Relaxed structures from a DFT study of SiHCl2 adsorbed on Ni/Si-terminated NiSi(111) precovered with 1.3 iPr-amd per nm²

They can include metastable forms and reference structures, such as a clean host or a free molecule. Learned potentials proposed many of the starting structures, and made any amorphous part.

A slab (C16Cl2H35N4Ni56Si65), relaxed in rev-vdW-DF2 with the first 68 atoms held:
178
Lattice="12.7812 0 0 -2.3901 12.0786 0 0 0 25" pbc="T T F"
Si 12.391 1.375 6
Si 5.402 4.395 6
Si 11.195 7.415 6
Si 4.207 10.434 6
Ni 7.761 0.351 6.214
Ni 0.773 3.371 6.214
Ni 6.566 6.391 6.214
Ni -0.422 9.41 6.214
Si 2.795 2.331 6.349
Si 8.588 5.351 6.349
Si 1.6 8.37 6.349
Si 7.393 11.39 6.349
Si 8.068 2.721 6.425
Si 1.08 5.741 6.425
Si 6.873 8.76 6.425
Si -0.115 11.78 6.425
Ni 10.09 1.681 6.56
Ni 3.102 4.701 6.56
Ni 8.895 7.721 6.56
Ni 1.907 10.74 6.56
Si 5.46 0.657 6.774
Si 11.253 3.677 6.774
Si 4.265 6.697 6.774
Si 10.058 9.716 6.774
Ni 4.741 2.824 7.511
Ni 10.534 5.844 7.511
Ni 3.546 8.863 7.511
Ni 9.339 11.883 7.511
Ni 1.213 1.257 7.78
Ni 7.007 4.277 7.78
Ni 0.018 7.296 7.78
Ni 5.811 10.316 7.78
Si 7.483 0.404 8.517
Si 0.494 3.424 8.517
Si 6.288 6.443 8.517
Si -0.701 9.463 8.517
Ni 8.646 2.4 8.731
Ni 1.658 5.42 8.731
Ni 7.451 8.439 8.731
Ni 0.463 11.459 8.731
Si 10.668 1.36 8.866
Si 3.16 1.75 8.942
Si 3.68 4.379 8.866
Si 8.953 4.77 8.942
Si 9.473 7.399 8.866
Si 1.965 7.789 8.942
Si 2.485 10.419 8.866
Si 7.758 10.809 8.942
Ni 5.182 0.71 9.077
Ni 10.975 3.73 9.077
Ni 3.987 6.749 9.077
Ni 9.78 9.769 9.077
Si 6.345 2.706 9.291
Si -0.643 5.725 9.291
Si 5.15 8.745 9.291
Si -1.838 11.765 9.291
Ni -0.167 1.853 10.028
Ni 5.627 4.873 10.028
Ni -1.362 7.892 10.028
Ni 4.432 10.912 10.028
Ni 9.087 0.286 10.296
Ni 2.099 3.305 10.296
Ni 7.892 6.325 10.296
Ni 0.903 9.345 10.296
Si 8.368 2.453 11.033
Si 1.38 5.472 11.033
Si 7.173 8.492 11.033
Si 0.185 11.512 11.033
Ni 3.733 1.418 11.222
Ni 2.526 7.478 11.241
Ni 8.326 10.5 11.25
Ni 9.491 4.466 11.268
Si 5.765 0.364 11.424
Si 11.524 3.388 11.408
Si 4.561 6.422 11.399
Si 9.815 6.844 11.441
Si 10.364 9.45 11.404
Si 11.021 0.791 11.463
Ni 6.038 2.728 11.543
Si 4.023 3.801 11.469
Ni -0.966 5.749 11.526
Si 2.84 9.848 11.467
Ni 4.862 8.789 11.595
Ni -2.126 11.809 11.578
Si 1.445 1.725 11.791
Si 6.033 10.785 11.774
Si 7.197 4.743 11.88
Si 0.226 7.751 11.851
Ni 0.707 3.9 12.512
Ni 7.7 0.915 12.587
Ni 6.491 6.955 12.618
Ni -0.478 9.965 12.598
Ni 9.941 2.371 12.836
Ni 2.925 5.361 12.844
Ni 8.753 8.407 12.844
Ni 1.761 11.423 12.845
Si 3.414 1.404 13.602
Si 2.278 7.47 13.604
Si 7.995 10.483 13.62
Ni 11.527 0.485 13.667
Ni 4.507 3.499 13.684
Si 9.208 4.426 13.661
Ni 10.317 6.511 13.653
Ni 3.332 9.559 13.705
Si -0.562 5.356 13.812
Si 6.489 2.431 13.869
Si 4.86 5.894 13.937
Si 10.722 8.873 13.947
Si -1.722 11.438 13.943
Ni 1.062 1.636 13.985
Si 11.897 2.845 14.014
Si 5.261 8.439 13.975
Ni 5.654 10.709 13.969
Si 3.717 11.927 14
Ni -0.047 7.714 14.135
Ni 6.876 4.759 14.182
Si 9.315 0.601 14.258
Si 2.281 3.56 14.281
Si 8.132 6.695 14.288
Si 1.12 9.709 14.27
H 8.228 8.957 15.714
H 1.477 11.833 15.768
H 0.366 5.664 15.888
H 5.087 3.757 16.05
N 7.921 6.971 16.064
N 0.268 7.688 16.12
N 0.854 9.919 16.058
N 6.677 5.019 16.164
Si 9.488 1.055 16.564
H 6.865 2.26 16.627
C 8.177 8.334 16.625
H 10.346 8.155 16.692
C 1.236 11.227 16.659
H -0.827 11.933 16.733
C 7.309 5.986 16.794
H 10.956 5.999 16.833
C 0.315 6.349 16.759
C 0.588 8.786 16.774
C 5.747 4.1 16.87
Cl 9.787 3.093 16.964
H 2.469 6.446 16.963
H 6.04 8.601 16.99
H 3.265 10.515 17.022
C 9.524 8.52 17.324
C 0.086 11.973 17.345
Cl 11.192 0.132 17.362
H 2.752 0.956 17.447
C 6.384 2.836 17.432
C 7.003 8.891 17.438
H 7.059 9.988 17.429
H 5.353 0.107 17.53
H 8.393 0.623 17.485
H 4.519 5.772 17.547
C -0.953 5.933 17.5
C 1.607 6.048 17.519
H 9.681 9.595 17.496
C 2.523 11.179 17.492
H 1.723 4.955 17.579
H -0.85 4.884 17.814
H 5.59 2.208 17.866
C 4.81 4.766 17.882
H 3.896 4.158 17.951
H 7.134 3.028 18.211
C 7.468 6 18.296
H 9.582 8.014 18.299
C 0.676 8.829 18.277
H -1.155 6.538 18.396
H -0.148 11.598 18.352
H 1.633 6.441 18.545
H 7.024 8.575 18.49
H 2.354 10.855 18.528
H 8.406 6.492 18.566
H 1.719 8.739 18.611
H 7.505 4.973 18.672
H 0.098 8.018 18.724
H 0.283 9.776 18.657
H 6.648 6.522 18.803
H 5.231 4.838 18.893

A slab (C16Cl2H35N4Ni56Si65), relaxed in rev-vdW-DF2 with the first 68 atoms held:
178
Lattice="12.7812 0 0 -2.3901 12.0786 0 0 0 25" pbc="T T F"
Si 12.391 1.375 6
Si 5.402 4.395 6
Si 11.195 7.415 6
Si 4.207 10.434 6
Ni 7.761 0.351 6.214
Ni 0.773 3.371 6.214
Ni 6.566 6.391 6.214
Ni -0.422 9.41 6.214
Si 2.795 2.331 6.349
Si 8.588 5.351 6.349
Si 1.6 8.37 6.349
Si 7.393 11.39 6.349
Si 8.068 2.721 6.425
Si 1.08 5.741 6.425
Si 6.873 8.76 6.425
Si -0.115 11.78 6.425
Ni 10.09 1.681 6.56
Ni 3.102 4.701 6.56
Ni 8.895 7.721 6.56
Ni 1.907 10.74 6.56
Si 5.46 0.657 6.774
Si 11.253 3.677 6.774
Si 4.265 6.697 6.774
Si 10.058 9.716 6.774
Ni 4.741 2.824 7.511
Ni 10.534 5.844 7.511
Ni 3.546 8.863 7.511
Ni 9.339 11.883 7.511
Ni 1.213 1.257 7.78
Ni 7.007 4.277 7.78
Ni 0.018 7.296 7.78
Ni 5.811 10.316 7.78
Si 7.483 0.404 8.517
Si 0.494 3.424 8.517
Si 6.288 6.443 8.517
Si -0.701 9.463 8.517
Ni 8.646 2.4 8.731
Ni 1.658 5.42 8.731
Ni 7.451 8.439 8.731
Ni 0.463 11.459 8.731
Si 10.668 1.36 8.866
Si 3.16 1.75 8.942
Si 3.68 4.379 8.866
Si 8.953 4.77 8.942
Si 9.473 7.399 8.866
Si 1.965 7.789 8.942
Si 2.485 10.419 8.866
Si 7.758 10.809 8.942
Ni 5.182 0.71 9.077
Ni 10.975 3.73 9.077
Ni 3.987 6.749 9.077
Ni 9.78 9.769 9.077
Si 6.345 2.706 9.291
Si -0.643 5.725 9.291
Si 5.15 8.745 9.291
Si -1.838 11.765 9.291
Ni -0.167 1.853 10.028
Ni 5.627 4.873 10.028
Ni -1.362 7.892 10.028
Ni 4.432 10.912 10.028
Ni 9.087 0.286 10.296
Ni 2.099 3.305 10.296
Ni 7.892 6.325 10.296
Ni 0.903 9.345 10.296
Si 8.368 2.453 11.033
Si 1.38 5.472 11.033
Si 7.173 8.492 11.033
Si 0.185 11.512 11.033
Ni 3.736 1.416 11.22
Ni 2.529 7.478 11.238
Ni 8.325 10.502 11.248
Ni 9.491 4.465 11.276
Si 5.767 0.362 11.428
Si 11.519 3.383 11.417
Si 4.561 6.421 11.398
Si 9.816 6.844 11.432
Si 10.367 9.455 11.398
Si 11.018 0.792 11.468
Ni 6.04 2.726 11.544
Si 4.025 3.798 11.473
Ni -0.966 5.747 11.522
Si 2.841 9.848 11.469
Ni 4.862 8.788 11.597
Ni -2.127 11.811 11.575
Si 1.451 1.722 11.786
Si 0.229 7.747 11.842
Si 6.029 10.789 11.773
Si 7.195 4.745 11.887
Ni 0.708 3.893 12.508
Ni 7.695 0.921 12.607
Ni 6.489 6.96 12.617
Ni -0.472 9.961 12.589
Ni 2.925 5.358 12.842
Ni 8.758 8.41 12.83
Ni 1.758 11.419 12.849
Ni 9.938 2.365 12.854
Si 3.428 1.41 13.601
Ni 10.322 6.507 13.639
Si 2.28 7.466 13.6
Si 7.986 10.472 13.616
Ni 11.526 0.473 13.669
Ni 4.512 3.51 13.693
Si 9.203 4.431 13.666
Ni 3.325 9.556 13.71
Si -0.564 5.341 13.803
Si 6.498 2.457 13.872
Si 4.856 5.902 13.938
Si 10.732 8.866 13.934
Si -1.716 11.429 13.93
Ni 1.07 1.628 13.977
Si 11.905 2.835 14.023
Si 5.253 8.436 13.981
Ni 5.644 10.704 13.964
Si 3.705 11.926 14.004
Ni -0.048 7.689 14.12
Ni 6.882 4.791 14.192
Si 9.315 0.576 14.276
Si 2.281 3.556 14.28
Si 8.145 6.719 14.279
Si 1.112 9.69 14.27
H 8.374 8.989 15.684
H 0.45 5.619 15.834
H 1.298 11.83 15.771
H 5.116 3.816 16.089
N 7.971 7.026 16.053
N 0.275 7.633 16.1
N 0.814 9.875 16.055
N 6.688 5.107 16.172
Si 9.561 1.111 16.563
H 6.978 2.402 16.569
C 8.302 8.376 16.601
H 10.989 5.909 16.735
C 0.35 6.284 16.717
H 10.465 8.099 16.654
C 1.09 11.208 16.66
H -1.024 11.73 16.713
C 7.335 6.069 16.794
C 0.572 8.732 16.764
H 9.526 2.574 16.873
C 5.79 4.17 16.893
H 2.492 6.444 16.996
H 6.196 8.827 16.956
H 3.18 10.706 17.025
Cl 11.418 0.474 17.297
C 9.665 8.512 17.283
C -0.123 11.859 17.33
H 2.446 0.864 17.419
C 6.507 2.936 17.407
C -0.929 5.813 17.411
C 7.178 9.004 17.422
H 9.867 9.585 17.432
H 1.776 4.914 17.545
C 1.625 6.003 17.512
H 7.337 10.088 17.454
C 2.362 11.26 17.51
H 5.077 0.228 17.599
H 4.538 5.8 17.632
H -0.819 4.747 17.666
Cl 8.198 0.195 17.866
H 5.783 2.25 17.871
C 4.864 4.797 17.941
H 3.968 4.163 18.023
H 7.286 3.157 18.15
C 7.481 6.106 18.297
H -1.147 6.364 18.338
H 9.709 8.026 18.27
C 0.653 8.763 18.268
H -0.331 11.477 18.34
H 1.604 6.367 18.548
H 7.154 8.655 18.463
H 2.22 10.873 18.528
H 8.407 6.619 18.57
H 1.697 8.69 18.604
H 7.528 5.087 18.692
H 0.087 7.936 18.703
H 0.242 9.698 18.656
H 6.647 6.623 18.786
H 5.309 4.861 18.942

A slab (C16Cl2H35N4Ni56Si65), relaxed in rev-vdW-DF2 with the first 68 atoms held:
178
Lattice="12.7812 0 0 -2.3901 12.0786 0 0 0 25" pbc="T T F"
Si 12.391 1.375 6
Si 5.402 4.395 6
Si 11.195 7.415 6
Si 4.207 10.434 6
Ni 7.761 0.351 6.214
Ni 0.773 3.371 6.214
Ni 6.566 6.391 6.214
Ni -0.422 9.41 6.214
Si 2.795 2.331 6.349
Si 8.588 5.351 6.349
Si 1.6 8.37 6.349
Si 7.393 11.39 6.349
Si 8.068 2.721 6.425
Si 1.08 5.741 6.425
Si 6.873 8.76 6.425
Si -0.115 11.78 6.425
Ni 10.09 1.681 6.56
Ni 3.102 4.701 6.56
Ni 8.895 7.721 6.56
Ni 1.907 10.74 6.56
Si 5.46 0.657 6.774
Si 11.253 3.677 6.774
Si 4.265 6.697 6.774
Si 10.058 9.716 6.774
Ni 4.741 2.824 7.511
Ni 10.534 5.844 7.511
Ni 3.546 8.863 7.511
Ni 9.339 11.883 7.511
Ni 1.213 1.257 7.78
Ni 7.007 4.277 7.78
Ni 0.018 7.296 7.78
Ni 5.811 10.316 7.78
Si 7.483 0.404 8.517
Si 0.494 3.424 8.517
Si 6.288 6.443 8.517
Si -0.701 9.463 8.517
Ni 8.646 2.4 8.731
Ni 1.658 5.42 8.731
Ni 7.451 8.439 8.731
Ni 0.463 11.459 8.731
Si 10.668 1.36 8.866
Si 3.16 1.75 8.942
Si 3.68 4.379 8.866
Si 8.953 4.77 8.942
Si 9.473 7.399 8.866
Si 1.965 7.789 8.942
Si 2.485 10.419 8.866
Si 7.758 10.809 8.942
Ni 5.182 0.71 9.077
Ni 10.975 3.73 9.077
Ni 3.987 6.749 9.077
Ni 9.78 9.769 9.077
Si 6.345 2.706 9.291
Si -0.643 5.725 9.291
Si 5.15 8.745 9.291
Si -1.838 11.765 9.291
Ni -0.167 1.853 10.028
Ni 5.627 4.873 10.028
Ni -1.362 7.892 10.028
Ni 4.432 10.912 10.028
Ni 9.087 0.286 10.296
Ni 2.099 3.305 10.296
Ni 7.892 6.325 10.296
Ni 0.903 9.345 10.296
Si 8.368 2.453 11.033
Si 1.38 5.472 11.033
Si 7.173 8.492 11.033
Si 0.185 11.512 11.033
Ni 2.542 7.464 11.223
Ni 3.715 1.444 11.275
Ni 9.531 4.459 11.277
Ni 8.335 10.506 11.254
Si 5.726 0.38 11.392
Si 11.546 3.389 11.435
Si 4.549 6.398 11.427
Si 10.326 9.407 11.413
Si 11.032 0.792 11.457
Si 4.028 3.812 11.47
Si 9.855 6.791 11.496
Si 2.823 9.85 11.475
Ni 6.042 2.751 11.57
Ni -0.91 5.744 11.582
Ni 4.864 8.769 11.578
Ni -2.132 11.794 11.59
Si 0.25 7.761 11.736
Si 6.06 10.747 11.706
Si 1.415 1.731 11.754
Si 7.244 4.729 11.757
Ni -0.52 9.948 12.517
Ni 7.64 0.859 12.593
Ni 6.495 6.899 12.566
Ni 0.665 3.95 12.672
Ni 9.898 2.287 12.837
Ni 8.748 8.326 12.838
Ni 2.922 5.341 12.869
Ni 1.825 11.425 12.943
Si 3.349 1.353 13.644
Si 2.177 7.395 13.603
Ni 11.425 0.388 13.701
Ni 4.474 3.442 13.71
Si 9.18 4.352 13.663
Ni 3.3 9.47 13.668
Si 8.014 10.362 13.674
Ni 10.372 6.402 13.762
Ni 5.689 10.486 13.841
Ni 0.988 1.525 13.904
Si 6.461 2.393 13.876
Si 11.84 2.777 13.944
Ni 6.832 4.62 13.933
Ni -0.178 7.677 13.879
Si 4.885 5.8 13.99
Si 5.167 8.269 13.971
Si 10.656 8.835 14.019
Si -1.813 11.333 13.961
Si 3.842 11.809 14.108
Si 9.186 0.466 14.215
Si 2.253 3.539 14.245
Si -0.329 5.373 14.221
Si 8.104 6.577 14.25
Si 1.069 9.573 14.181
H 10.422 1.977 15.819
H -0.187 7.346 15.872
H 3.129 10.148 15.91
N 8.683 0.917 15.952
H 3.111 1.956 16.038
N 0.34 5.376 16.003
N 4.219 11.87 15.953
N 1.876 3.59 16.063
H 1.566 11.934 16.466
C 7.568 0.506 16.58
Si 7.729 6.952 16.553
C 9.75 1.704 16.65
H 8.533 3.514 16.652
C 1.031 4.436 16.673
C 0 6.647 16.721
C 3.417 10.859 16.714
C 2.634 2.548 16.837
H 10.684 6.194 16.832
H 2.069 7.289 16.772
H 4.447 3.73 16.928
H 0.873 1.29 16.992
H 8.62 12.049 16.995
H 10.194 3.721 17.23
Cl 8.234 8.904 17.157
H 5.182 9.695 17.198
C 9.325 3.045 17.256
Cl 5.792 6.617 17.311
C 2.102 11.395 17.262
H 8.548 6.071 17.435
C 1.19 7.28 17.438
C 11.456 6.647 17.472
C 10.6 0.819 17.564
C 1.762 1.539 17.592
C 3.803 3.157 17.614
H 1.466 10.554 17.579
H 2.33 0.61 17.724
H 11.15 7.687 17.667
H 0.934 8.326 17.668
C 4.245 10.012 17.678
H 11.447 1.41 17.947
H 6.992 2.01 17.948
H 3.677 9.1 17.921
C 7.308 0.955 17.993
H 4.406 2.344 18.046
C 0.753 4.271 18.147
H 2.224 12.067 18.124
H -0.012 3.484 18.248
H 8.988 2.98 18.3
H 6.493 0.395 18.447
H 10.053 0.419 18.43
H 3.503 3.823 18.435
H 11.464 6.111 18.432
H 1.477 6.795 18.383
H 8.187 0.892 18.641
H 1.446 1.869 18.589
H 0.337 5.175 18.583
H 4.489 10.508 18.628
H 1.627 3.974 18.728
